AuRb₃Te₂ in R3̄c by r²SCAN+rVV10 => average atomic basin volume of rubidium from Bader analysis 32.6 Å3, average atomic basin volume of gold from Bader analysis 42.5 Å3, average atomic basin volume of tellurium from Bader analysis 58.2 Å3
Mg5Hg3 in P63/mcm by DFT-r2SCAN => E_f -0.23 eV atom⁻¹ [experimental value: formation enthalpy -217 kJ/mol for Mg5Hg3 (298 K, Knudsen effusion mass spectrometry)]
Sr2AuIn in P21/m by DFT-r2SCAN => σ_abs/V for a small spherical nanoparticle in water at λ = 400–700 nm 44 μm²/μm³, σ_abs/V for a small spherical nanoparticle in water at λ = 700–1350 nm 5.8 μm²/μm³
AgAs₂Nd in P4/nmm by DFT-r2SCAN => E_f -0.89 eV atom⁻¹
NbNiP₈ in P3̄1c by DFT-r2SCAN => C11 252 GPa, C12 60.5 GPa, C13 58.5 GPa, C33 273 GPa, C44 100 GPa, C15 16.9 GPa
Hf5ZrRu4 in P4/mmm by DFT-r2SCAN => Hf 5d orbital occupancy per atom 2.9, EF-referenced center of mass of the occupied Hf 5d partial DOS -2.65 eV, Zr 4d orbital occupancy per atom 3.2, EF-referenced center of mass of the occupied Zr 4d partial DOS -1.21 eV, Ru 4d orbital occupancy per atom 7.4, EF-referenced center of mass of the occupied Ru 4d partial DOS -2.80 eV
Ba3Ag2In3 in C2/m by DFT-r2SCAN => minimum silver–indium bond distance d_min 2.81 Å, minimum barium–silver bond distance d_min 3.24 Å, minimum barium–indium bond distance d_min 3.63 Å
YZrNi4Ga2 in P-6m2 by DFT-r2SCAN => average atomic basin volume of yttrium from Bader analysis 14.9 Å3, average atomic basin volume of zirconium from Bader analysis 13.6 Å3, average atomic basin volume of nickel from Bader analysis 15.5 Å3, average atomic basin volume of gallium from Bader analysis 15.7 Å3
AuC₃Ta₄ in P6₃/mmc by DFT-r2SCAN => C11 477 GPa, C12 167 GPa, C13 183 GPa, C33 424 GPa, C44 93.2 GPa
GeLa₂Pd₃Sn₄ in P4̄m2 by DFT-r2SCAN => interband ε2 at 0.5 eV 81, interband ε2 at 0.75 eV 37, interband ε2 at 1 eV 32, interband ε2 at 1.25 eV 24, interband ε2 at 1.5 eV 23, interband ε2 at 2 eV 17
La2Ir2Te in P63/mmc by r²SCAN+rVV10 => mean net atomic charge of La from Bader analysis 1.65 e, mean net atomic charge of Ir from Bader analysis -1.03 e, mean net atomic charge of Te from Bader analysis -1.26 e
L10 AgAu in P4/mmm by DFT-r2SCAN => σ_abs/V for a small spherical nanoparticle in water at λ = 400–700 nm 36 μm²/μm³, σ_abs/V for a small spherical nanoparticle in water at λ = 700–1350 nm 0.95 μm²/μm³
C₁₅H₁₁AgCl₃N₅O₃ in P1̄ by r²SCAN+rVV10 => bulk modulus K 20 GPa
Zr5Si2Sb2 in Cmce by DFT-r2SCAN => average interband contribution to Im(ε) in the 800–2500 nm range 37
AgMgRbSe₂ in Cmme by DFT-HSE06 => theoretical smallest direct band-gap energy Eg,dir 2.84 eV, theoretical band gap including spin-orbit coupling 2.84 eV
SrV2O4 in Pmmn by r²SCAN+U => largest magnetic moment from the spin density integrated over an atomic sphere 1.49 μ_B, average spin splitting within 1 eV below the valence band maximum 0.002 eV, average spin splitting within 1 eV above the conduction band minimum 0.002 eV, energy difference E_non-AM − EAM between the most stable non-altermagnetic and altermagnetic orders 0.2 meV per magnetic atom